Computed values

Formula; Space group; System; Method; Remark; Result
PtCo2Al6; Immm, #71; -; DFT-PBE; -; density of states within about 0.2 eV of the Fermi level 0.604 states/eV per atom
B2 WMo; -; -; DFT-PBE; -; "density of states within about 0.2 eV of the Fermi level 0.513 states/eV per atom; mean Fermi velocity 6.434 10⁵ m/s; Drude plasma energy (mean over directions) 7.599 eV; resistivity times mean free path, ρλ (mean over directions) 7.069 10⁻¹⁶ Ω m²"
hexagonal diamond Sn; P63/mmc; -; DFT-r2SCAN; -; density of states within about 0.2 eV of the Fermi level 0.029 states/eV per atom
TiMoH; Cm; -3% uniaxial strain along [001]; DFT-PBE; -; "density of states within about 0.2 eV of the Fermi level 0.709 states/eV per atom; mean Fermi velocity 3.595 10⁵ m/s"
delta-niobium(III) nitride; -; -; DFT-r2SCAN; -; "density of states within about 0.2 eV of the Fermi level 0.433 states/eV per atom; mean Fermi velocity 8.980 10⁵ m/s"
Ga5P2Bi3; Imm2, #44; -3% (100) biaxial strain; DFT-PBE; doubtful: the k-mesh, or the interpolation on it, may be too coarse; density of states within about 0.2 eV of the Fermi level 0.071 states/eV per atom
Ti3NbC4; P-43m, #215; -; revPBE; -; density of states within about 0.2 eV of the Fermi level 0.402 states/eV per atom
β-scandium; -; -; DFT-PBEsol; -; "density of states within about 0.2 eV of the Fermi level 2.524 states/eV per atom; mean Fermi velocity 2.335 10⁵ m/s; elastic constant C11 53.46 GPa; elastic constant C12 56.72 GPa; elastic constant C44 32.82 GPa"
diiron silicide; P-3m1, #164; -; DFT-PBE; -; "density of states within about 0.2 eV of the Fermi level 0.568 states/eV per atom; spin polarisation near the Fermi level 55.70 %; largest spin moment on one atom 2.565 μB"
GaGeN2; P63/mmc, #194; -; DFT-PBEsol; -; density of states within about 0.2 eV of the Fermi level 0.347 states/eV per atom
Ti3NbSi2C2; Pmmm, #47; pressurized to 16 GPa; DFT-r2SCAN; -; density of states within about 0.2 eV of the Fermi level 0.363 states/eV per atom
HfTiCr2N4; P2/m, #10; -; DFT-PBE; -; "density of states within about 0.2 eV of the Fermi level 0.241 states/eV per atom; spin polarisation near the Fermi level -74.71 %; largest spin moment on one atom 2.166 μB"